{"formula": "Mo3NbN4", "sg": "P3m1, trigonal", "case": "C on the N site (site 4 of 8), 12.5% C", "xc": "HSE06", "density of states within about 0.4 eV of the Fermi level [states/eV per atom]": 0.302}
{"formula": "PtBaP2", "sg": "P2/m, monoclinic", "xc": "PBEsol", "density of states within about 0.4 eV of the Fermi level [states/eV per atom]": 0.132}
{"formula": "Pt2RhSc", "sg": "P4/mmm, tetragonal", "case": "W on the Sc site, 1 in 8", "xc": "PBEsol", "density of states within about 0.4 eV of the Fermi level [states/eV per atom]": 0.696}
{"formula": "Sn2Ge5", "sg": "P-1, triclinic", "case": "P on the Ge site (site 2 of 5), 1 in 20", "xc": "r2SCAN", "density of states within about 0.4 eV of the Fermi level [states/eV per atom]": 0.140}
{"formula": "SnHf4C2Se", "sg": "P-6m2, hexagonal", "xc": "MS0", "density of states within about 0.4 eV of the Fermi level [states/eV per atom]": 0.283}
{"formula": "Fe13Ir3", "sg": "P4/mmm", "xc": "r2SCAN", "density of states within about 0.4 eV of the Fermi level [states/eV per atom]": 0.541, "spin polarisation near the Fermi level [%]": -33.22, "shear modulus (Hill average) [GPa]": 93.20, "Young's modulus (Hill average) [GPa]": 242.9, "elastic constant C11 [GPa]": 287.0, "elastic constant C12 [GPa]": 167.2}
{"formula": "Al2In2NAs3", "sg": "Amm2, orthorhombic", "case": "neutral missing As atom (site 2 of 2), 32-atom cell", "xc": "r2SCAN", "density of states within about 0.4 eV of the Fermi level [states/eV per atom]": 0.082}
{"formula": "RhRu4", "sg": "P-3m1, trigonal", "xc": "PBEsol", "density of states within about 0.4 eV of the Fermi level [states/eV per atom]": 0.904}
{"formula": "Fe2MnTi3", "sg": "P4/mmm, tetragonal", "case": "neutral antisite Mn on the Fe sublattice, 24-atom cell", "xc": "PBEsol", "density of states within about 0.4 eV of the Fermi level [states/eV per atom]": 0.713, "spin polarisation near the Fermi level [%]": -22.32, "net spin moment of the cell [μB]": 2.372, "largest spin moment on one atom [μB]": 0.668}
{"formula": "C14 Mn2Nb", "xc": "SCAN", "density of states within about 0.4 eV of the Fermi level [states/eV per atom]": 1.380}
{"formula": "ZrY6O12", "sg": "R-3, rhombohedral", "xc": "r2SCAN", "density of states within about 0.4 eV of the Fermi level [states/eV per atom]": 0.757}
{"formula": "CrV3Zr2", "sg": "R-3m, rhombohedral", "case": "Ta on the vanadium site, 1 in 12", "xc": "mBEEF", "density of states within about 0.4 eV of the Fermi level [states/eV per atom]": 1.345}
{"formula": "Cu5NiPt2", "sg": "Pmmm, orthorhombic", "case": "neutral missing Cu atom (site 4 of 4), 32-atom cell", "xc": "HSE06", "density of states within about 0.4 eV of the Fermi level [states/eV per atom]": 0.386}
{"formula": "Ca2Pd4InSb3", "sg": "P-4m2", "xc": "rev-vdW-DF2", "density of states within about 0.4 eV of the Fermi level [states/eV per atom]": 0.498}
{"formula": "WLi2F6", "sg": "P-31m, trigonal", "case": "neutral O interstitial, 27-atom cell", "xc": "LDA", "density of states within about 0.4 eV of the Fermi level [states/eV per atom]": 0.581}
{"formula": "SnHfS3Te", "sg": "Cm, monoclinic", "case": "neutral antisite S on the Te sublattice (next to 3 Hf), 24-atom cell", "xc": "rev-vdW-DF2", "density of states within about 0.4 eV of the Fermi level [states/eV per atom]": 0.092}
{"formula": "BiRu2AlO6", "sg": "R3", "xc": "AM05", "density of states within about 0.4 eV of the Fermi level [states/eV per atom]": 0.573, "spin polarisation near the Fermi level [%]": -39.59, "largest spin moment on one atom [μB]": 0.825}
{"formula": "Ni2YCaAs2", "sg": "P-3m1, trigonal", "xc": "vdW-DF3-opt1", "density of states within about 0.4 eV of the Fermi level [states/eV per atom]": 0.600}
{"formula": "CuBa2O3", "sg": "Immm, orthorhombic", "case": "Re on the Cu site, 1 in 5", "xc": "BEEF-vdW", "density of states within about 0.4 eV of the Fermi level [states/eV per atom]": 0.205, "spin polarisation near the Fermi level [%]": 22.39, "net spin moment of the cell [μB]": 1.013, "largest spin moment on one atom [μB]": 0.711}
{"formula": "Cu2Y2Mg", "sg": "P4/mbm, tetragonal", "case": "Lu on the Y site, 25% Lu", "xc": "MS-B86bl", "density of states within about 0.4 eV of the Fermi level [states/eV per atom]": 0.857}
{"formula": "V4Co3CaO12", "sg": "Im-3, cubic", "case": "Cl on the O site, 1 in 24", "xc": "r2SCAN", "remark": "doubtful", "density of states within about 0.4 eV of the Fermi level [states/eV per atom]": 0.287}
{"formula": "Ti3NSe", "sg": "Cmcm, orthorhombic", "xc": "r2SCAN+SOC", "density of states within about 0.4 eV of the Fermi level [states/eV per atom]": 0.595}
{"formula": "C15 Co2Ti", "case": "Cr on the Co site, 25% Cr", "xc": "MS0", "density of states within about 0.4 eV of the Fermi level [states/eV per atom]": 0.975}
{"formula": "PdBa2O3", "sg": "Immm, orthorhombic", "xc": "vdW-DF-cx", "density of states within about 0.4 eV of the Fermi level [states/eV per atom]": 0.242}
{"formula": "ordered Ba0.25Ca0.75Al2", "sg": "P3m1, trigonal", "case": "neutral antisite Ca on the Al sublattice (site 2 of 4), 36-atom cell", "xc": "HSE06", "density of states within about 0.4 eV of the Fermi level [states/eV per atom]": 0.403}
{"formula": "AlZn3Y4", "sg": "Pmmm, orthorhombic", "case": "neutral missing Al atom, 32-atom cell", "xc": "HSE06", "density of states within about 0.4 eV of the Fermi level [states/eV per atom]": 0.643}
{"formula": "FeZr6Sb2", "sg": "P31m, trigonal", "case": "Hf on the Zr site (14-fold site), 1 in 18", "xc": "r2SCAN+SOC", "density of states within about 0.4 eV of the Fermi level [states/eV per atom]": 0.903}
{"formula": "AgPd4", "sg": "R-3m, rhombohedral", "case": "neutral missing Pd atom (next to 3 Ag and 9 Pd), 35-atom cell", "xc": "HSE03", "density of states within about 0.4 eV of the Fermi level [states/eV per atom]": 1.062}
{"formula": "AuCa2Sr2", "sg": "C2/m, monoclinic", "case": "neutral missing Au atom, 30-atom cell", "xc": "r2SCAN+SOC", "density of states within about 0.4 eV of the Fermi level [states/eV per atom]": 1.020}
{"formula": "A15 AuV3", "sg": "Pm-3n, cubic", "case": "Al on the vanadium site, 1 in 24", "xc": "PBEsol", "density of states within about 0.4 eV of the Fermi level [states/eV per atom]": 1.294}
{"formula": "IrAg2F6", "sg": "P-31m, trigonal", "case": "neutral missing Ag atom, 27-atom cell", "xc": "r2SCAN+rVV10", "density of states within about 0.4 eV of the Fermi level [states/eV per atom]": 0.365, "spin polarisation near the Fermi level [%]": -78.54, "net spin moment of the cell [μB]": 4, "largest spin moment on one atom [μB]": 0.708}
{"formula": "ThAsS", "sg": "P4/nmm, tetragonal", "case": "neutral missing As atom, 24-atom cell", "xc": "r2SCAN", "remark": "doubtful", "density of states within about 0.4 eV of the Fermi level [states/eV per atom]": 0.393}